DFT results

Formula, Space group, Functional, Mean atomic volume [Å3/atom]
La2AuZn4Ge3, P-4m2, r²SCAN, 19.8
Ca3Cu2Br8, "C2/m, no. 12", r2SCAN+rVV10, 29.0